Computed values

compound  symmetry  case  method  r2SCAN T_c for p-type doping of 0.05 holes per atom [K]  superconducting T_c from an anisotropic r2SCAN calculation at a hole concentration of 0.05 per atom [K]  r2SCAN electron-phonon coupling constant λ at a doping of 0.05 holes per atom  Allen–Dynes log-average phonon frequency (0.05 holes/atom, r2SCAN) [meV]
ordered Mg0.25Zn0.75Te  No. 215  carriers: holes, per-atom: 0.05  r2SCAN meta-GGA  0.0  0.0  0.208  9.2
CdSiAsP  Cc  carriers: holes, per-atom: 0.05  r2SCAN meta-GGA  0.4  0.5  0.365  17.8
AgHgAsS3  Cc  carriers: holes, per-atom: 0.05  r2SCAN meta-GGA  8.2  8.5  2.05  4.1
Sc2SnTe4  No. 166  carriers: holes, per-atom: 0.05  r2SCAN meta-GGA  0.0  0.0  0.118  10.8